Simulation summary

Compound & Symmetry & Case & Theory & Remark & Result \\
\hline
In2GeSiO7 & #8 & mercury at the indium position, 1 out of 8 & DFT (PBE) & - & net magnetic moment of the simulation cell (spin only) 1 Bohr magnetons; highest spin moment of any atom 0.152 Bohr magnetons \\
MnCoSi & #62 & (100)-oriented surface, 11.2 Å thick film & DFT (PBEsol) & - & total magnetic moment per atom 1.24 μ_B/atom \\
W2Se3Te & #12 & ultrathin sheet, 1L & PBE+D3(BJ) & doubtful & electron affinity 3.68 eV \\
Zr3NbC4 & #166 & - & DFT (PBEsol) & - & a-axis length 3.259 Å; length of lattice vector c 31.99 Å \\
La3YO6 & #156 & - & r²SCAN+rVV10 & doubtful: it includes the strain energy of another functional's geometry & ΔHf -3.75 eV/atom \\
WReO6 & #123 & niobium at the tungsten position, 1 out of 4 & AM05 & - & density of states within about 0.4 eV of the Fermi energy 0.144 states/eV per atom \\
Rb2MnS2 & #72 & copper at the manganese position, 1 out of 6 & hybrid DFT (HSE06) & not the ground state & calculated largest energy gap near the Fermi level 1.926 eV; calculated ε(lowest unoccupied) − ε(highest occupied) 0.871 eV; net magnetic moment of the simulation cell (spin only) 24 Bohr magnetons; highest spin moment of any atom 4.301 Bohr magnetons \\
vanadium disilicide & #151 & neutral silicon vacancy, in the silicon-rich limit, using a cell of 27 atoms & DFT (r2SCAN) & - & formation energy 2.31 eV \\